Calculated properties

At the r2SCAN level, Na₂PdH₃ (sodium palladium hydride) [Immm] shows a volume per atom of 12.3 A^3/atom. At the r2SCAN level, LiAg2Al5 [R-3m] shows a phonon-limited resistivity along the most conductive direction at 300 K of 7.91 μΩ-cm, a ratio of the resistivity along the least conductive direction to that along the most conductive of 1.67, a phonon contribution to the resistivity at 77 K (Ziman formula, r2SCAN meta-GGA) of 1.04 μΩ-cm, a temperature coefficient of resistivity (TCR) due to electron-phonon scattering at 300 K, calculated with r2SCAN of 0.39 % per K, a Drude mean free time of electrons at 300 K from the r2SCAN functional of 12.7 fs and a plasma energy ħω_p (r2SCAN) of 6.50 eV. According to r2SCAN+rVV10, NaNbS₂ (sodium niobium sulfide) [P6̄m2] has an enthalpy of formation of -1.44 eV atom⁻¹. At the r2SCAN+rVV10 level, In₂HfS₅ (indium hafnium sulfide) [P3̄m1] shows a DOS effective mass of electrons mde of 0.42 mₑ, a m*e along the lightest axis of 0.29 mₑ, an electron effective mass in the heaviest direction of 4.63 mₑ, a CB to CB+1 separation ΔE at the CBM k-point of 0.65 eV, a valence-band DOS effective mass of 4.87 mₑ and a minimum eigenvalue of the hole effective-mass tensor of 1.64 mₑ. In experiments on Bi2FeCrO6 (phase not stated), the band gap is 1.5 eV (solar cell absorber, gap depends on Fe/Cr ordering). According to HSE06, double perovskite Bi₂FeCrO₆ has a calculated band-gap energy of 2.65 eV. According to r2SCAN, RbTlWO₄ (rubidium thallium tungsten oxide) [C2/c] has a calculated band-gap energy of 4.26 eV. According to HSE06, BeTh₂O₄Se [Pbcm] has an ε(0) of 28.1. At the r2SCAN level, LiYRuRh₃ intermetallic [P6₃mc] shows a density of 8.54 g/cm³, a cohesive energy (E_coh) of 5.07 eV atom⁻¹ and a DOS at EF of 0.777 per eV per atom.